First-principles data

Ga4Al2N3As3 (No. 115) | PET-OMat-S (machine-learned potential) | formation energy from the elements -0.28 eV per atom
InAl3P4 (No. 38), at 6 GPa | HSE06 hybrid DFT | atomic volume 20.4 Å³/atom
RbBrF2 (No. 166), -2.25% biaxial strain in the (0001) plane | PBEsol+D3(BJ) | atomic volume 25.4 Å³/atom
In3AlP4 (No. 121), on the lattice of In3AlAs4 | r2SCAN meta-GGA | lowest Γ-point phonon frequency excluding acoustic modes (imaginary reported as negative) 82.03 cm-1